{"formula": "CuScCl₄", "sg": "I-4, no. 82", "xc": "r2SCAN", "static k value": 5.1}